{"formula": "CO⁺ + AuCl + 2e⁻ fragmentation channel of gas-phase AuCl(CO) under electron impact", "xc": "ωB97M-V//ωB97X-D3(BJ)", "remark": "not checked against measurements", "thermochemical onset at 0 K [eV]": 16.36}